Simulation summary

Q: What does r2SCAN meta-GGA give for the (102) facet of BaCuFTe (#129) (top layer CuF, then BaTe, from the bulk band edges)?
A: The CBM depth below vacuum is 2.4 eV.

Q: What does HSE06 hybrid DFT give for the (100) facet of Wadsley–Roth Nb₉O₂₅P (#82) (top layer half a layer of O, then NbO₂, from the bulk band edges)?
A: The CBM depth below vacuum is 4.7 eV.

Task: estimate the r2SCAN meta-GGA result for the (110) facet of BeHgS₂ (#33) (top layer S, then Be, from the bulk band edges).
Answer: CBM depth below vacuum 4.2 eV

Task: estimate the HSE06 hybrid DFT result for the (010) facet of Al₂GaP₃ (#9) (top layer GaAlP₂, then Al₂P₂, from the bulk band edges).
Answer: CBM depth below vacuum 3.8 eV

Q: What does HSE06 hybrid DFT give for the (001) facet of KO₆Se₂Y (#62) (top layer 2 O, then Se and Y, from the bulk band edges)?
A: The CBM depth below vacuum is 1.3 eV.

Task: estimate the HSE06 hybrid DFT result for the (110) surface of GaAl3N4 (Pmn21) (ending in GaN over AlN, from the bulk band edges).
Answer: CBM depth below vacuum 1.7 eV

Q: What does r2SCAN meta-GGA give for the (110) facet of keutschite (AgAsCu₂S₄) (top layer S, then 2 Cu, from the bulk band edges)?
A: The CBM depth below vacuum is 5.4 eV.

Task: estimate the HSE06 hybrid DFT result for the (001) facet of PSbSnZn (#9) (top layer half a layer of SbP, then ZnSn, from the bulk band edges).
Answer: CBM depth below vacuum 4.1 eV

Q: What does r2SCAN meta-GGA give for the (001) surface of KBe2B3O7 (C2/c) (ending in O over Be, from the bulk band edges)?
A: The CBM depth below vacuum is 0.9 eV.

Task: estimate the HSE06 hybrid DFT result for the (110) facet of O₃V₂ (#45) (top layer V, then 3 O, from the bulk band edges).
Answer: CBM depth below vacuum 2.9 eV

Q: What does HSE06 hybrid DFT give for the (010) facet of ε-O₅PV (#9) (top layer half a layer of O, then V, from the bulk band edges)?
A: The CBM depth below vacuum is 6.4 eV.

Task: estimate the HSE06 hybrid DFT result for the (100) surface of double perovskite Ba2YBiO6 (Fm-3m) (ending in YBiO4 over Ba2O2, from the bulk band edges).
Answer: CBM depth below vacuum 2.1 eV